Calculations on Ge3Ti (P21/m, #11) with r²SCAN yield a volumetric mass density of 5.76 g/cc, an energy above the convex hull of competing phases of 76 meV per atom, an E_coh per atom of 4.34 eV per atom and a DOS at the Fermi level of 0.18 per eV per atom.

With r²SCAN+rVV10, we obtain for O7Ti2W (P-1, #2) a volumetric mass density of 6.01 g/cc, an energy above the convex hull of competing phases of 22 meV per atom and an E_coh per atom of 6.76 eV per atom.

Calculations on NbO5P (C2221, #20) with r²SCAN yield a volumetric mass density of 4.34 g/cc and an E_coh per atom of 5.86 eV per atom.

With r²SCAN, we obtain for C6Nb5Zr (C2/m, #12) a volumetric mass density of 7.55 g/cc, an energy above the convex hull of competing phases of 9 meV per atom, an E_coh per atom of 7.66 eV per atom and a DOS at the Fermi level of 0.34 per eV per atom.

Calculations on Ti2Fe3Sb (P-3m1) with r²SCAN yield a volumetric mass density of 7.47 g/cc, an energy above the convex hull of competing phases of 133 meV per atom, an E_coh per atom of 4.48 eV per atom and a DOS at the Fermi level of 0.88 per eV per atom.

With r²SCAN+rVV10, we obtain for Bi2K3LaSe6 (C2/m, #12) a volumetric mass density of 5.19 g/cc, an energy above the convex hull of competing phases of 0 meV per atom and an E_coh per atom of 3.68 eV per atom.

With r²SCAN, we obtain for Be3P2 (P-421m) a volumetric mass density of 2.32 g/cc and an E_coh per atom of 3.96 eV per atom. When Be3P2 (cubic, anti-Mn2O3 type, Ia-3) is measured, the density is 2.25 g/cm³ (298 K).

With r²SCAN+rVV10, we obtain for BiAuO(SO4) (P-421m) a volumetric mass density of 7.33 g/cc, an energy above the convex hull of competing phases of 293 meV per atom and an E_coh per atom of 3.94 eV per atom.

With r²SCAN, we obtain for O5Ta2Zn (Cmmm, #65) a volumetric mass density of 7.55 g/cc, an energy above the convex hull of competing phases of 44 meV per atom, an E_coh per atom of 6.61 eV per atom and a DOS at the Fermi level of 0.07 per eV per atom.

Calculations on Ga2N4NiZr (P31m, #157) with r²SCAN yield a volumetric mass density of 6.11 g/cc, an energy above the convex hull of competing phases of 94 meV per atom, an E_coh per atom of 5.16 eV per atom and a DOS at the Fermi level of 0.08 per eV per atom.

With r²SCAN+rVV10, we obtain for ScIrSbTe5 (P4/nmm) a volumetric mass density of 7.50 g/cc, an energy above the convex hull of competing phases of 314 meV per atom, an E_coh per atom of 3.71 eV per atom and a DOS at the Fermi level of 0.43 per eV per atom.

With r²SCAN, we obtain for Ta2ZnZr (Pmma, #51) a volumetric mass density of 11.83 g/cc, an energy above the convex hull of competing phases of 12 meV per atom, an E_coh per atom of 5.92 eV per atom and a DOS at the Fermi level of 0.74 per eV per atom.